amorphous-phase InGaZnO₄, O atom (bonded to 1 In, 2 Ga and 1 Zn; 2.83 Å from the defect) at interstitial H (charge -1; as H on metal; nearest metals In at 1.9 Å, In at 1.9 Å, Ga at 2.8 Å, Ga at 2.8 Å and Zn at 3.2 Å) / HSE06 on r2SCAN geometries (remark: such values missed their lab check; a learned potential made the glass; usually not the lowest form at this charge; includes a lasting rearrangement of the glass) / ¹⁷O quadrupole coupling constant (C_Q) -2.52 MHz